compound; symmetry; system; theory; result
phosphorus(III) chloride (PCl₃); #173; -; rVV10; formation energy -0.8 eV per atom
Ba₂CoAuN; #123; P = 1.5 GPa; PBEsol+DMFT; "largest lasting moment of a d shell in the paramagnet 0.978 μB; largest instantaneous moment of a d shell 1.747 μB; mass enhancement of the quasiparticles 2.432"